compound & system & theory & remark & result \\
\hline
clean Cu(100) & ordered monolayer of the phosphonic acid C12H11O3P (R-PO(OH)2 → RPO3H* + ½ H2, R = biphenyl-4-yl) & optB88-vdW on rev-vdW-DF2 geometries & not checked against measurements; a small difference, which magnifies errors; at one density or more, a proton has passed between the heads, so the equation gives their average form & reaction energy per additional molecule as coverage goes from 4.51 to 5.26 nm⁻² (negative if favourable) -0.4 eV \\
clean W(110) & inhibitor layer of trimethylamine (bound by NMe3 → C3H8N* + ½ H2), 1.48 nm² supercell & RPBE//r2SCAN+rVV10 & r2SCAN+rVV10 missed its lab check on layers' densities and losses & reaction energy per added molecule from 0 to 0.7 per nm² -0.13 eV; reaction energy per added molecule from 0.7 to 1.3 per nm² 0.10 eV \\